First-principles data

crystal  case  functional  remark  result
a free-standing (0001) film of 6 cation layers cut from hexagonal (P-3m1) La2O3  indexed on a 3.9 × 3.9 × 6.1 Å cell, 2×2 cell, bare, doped with 1 Lu for La per 53 Å² cell, dopants in the outermost cation layer  one-shot HSE06 on r2SCAN+rVV10 orbitals and geometries  not checked against measurements  solution energy (taking up bixbyite Lu2O3 and giving off hexagonal La2O3) 1.151 eV per Lu
free-standing (101) slab of tetragonal (P42/nmc) ZrO$_{2}$ with 6 cation layers  indexed on a 3.6 × 3.6 × 5.2 Å cell, bare, doped with 2 Lu for Zr and 1 O vacancy per 45 Å² cell, dopants in the outermost cation layer  PBEsol on r2SCAN+rVV10 geometries  not checked against measurements  Lu solution energy with bixbyite Lu$_{2}$O$_{3}$ as source and monoclinic ZrO$_{2}$ as sink -0.387 eV per Lu; Δ(E$_{vac}$,near − E$_{vac}$,far) on doping (faces near to and far from the dopants) -0.33 eV